Computed values

At the transition-state theory on optB88-vdW//r2SCAN+rVV10 (no better than guessing on published processes) level, the initial uptake of tricarbonyl(trimethylenemethane)ruthenium with no inhibitor on Cu(100), with half a layer of Cl in fourfold hollows (c(2×2)) versus amorphous SiO2 with 4.1 OH per nm² (precursor at 10 Pa) (remark: r2SCAN+rVV10 missed its lab check on sticking probabilities; first steps on ideal surfaces, not a film's selectivity; one patch of a glass that a learned potential made; the limits are for a further step that takes 1 s or no time; the reference surface relaxed to a lower form; the slab has a lower form; this approach missed its lab check on selectivity; uptake on Cl-covered Cu may be too high) shows a lower-bound estimate of lg[R(Cl-covered Cu)/R(SiO₂)], T = 250 °C of -11.9, a lower-bound estimate of lg[R(Cl-covered Cu)/R(SiO₂)], T = 350 °C of -9.7, an upper bound of the common logarithm of the ratio of the uptake rate on Cl-covered Cu to that on SiO₂ at 250 °C of -9.6 and an upper bound of the common logarithm of the ratio of the uptake rate on Cl-covered Cu to that on SiO₂ at 350 °C of -5.7.